DFT results

ωB97M-V//r2SCAN+rVV10 predicts that the etch step (*NH)3SiF + HF(g) → (*NH)2SiF2 + *NH2 (HF breaking the Si-N back bond; NH in place of three of the site's O neighbours) on OH-terminated α-cristobalite SiO2(101) (4.9 single silanols/nm²) (1.63 nm² cell) (remark: not checked against measurements) has an adsorption energy before reaction (negative if bound) of -0.62 eV, a reaction energy (from the separated reactants to the product) of -0.52 eV and a reaction energy (from the separated reactants to the product, at the best site found) of -0.67 eV.
RPBE//r2SCAN+rVV10 predicts that the reaction SiHCl3(g) + H* → SiHCl2* + HCl(g) (exchange with a surface group; the two bonds swap partners) at a surface Si atom on Si(111) covered with adsorbed hydrogen (1.15 nm² cell) (remark: not checked against measurements) has an adsorption energy before reaction (negative if bound) of 0.15 eV, a reaction energy (from the separated reactants to the separated products) of 0.97 eV, a reaction energy (from the separated reactants to the adsorbed products, before desorption) of 1.01 eV and a desorption energy of the gaseous product of -0.04 eV.